Computed values

[PBEsol, from the optical spectrum] TaNb2N4 (P4/mmm, no. 123), wavelength: 633, thickness: 10: intraband plasma frequency = 7.28 eV
[r2SCAN+rVV10, from the optical spectrum] CaY3Te3I2 (P3m1): intraband plasma frequency = 3.39 eV
[r2SCAN, from the optical spectrum] CsMo3S3 (P63/m): intraband plasma frequency = 1.74 eV
[r2SCAN+rVV10, from the optical spectrum] Mg2PdAgGeSb (P21/m, no. 11): intraband plasma frequency = 4.36 eV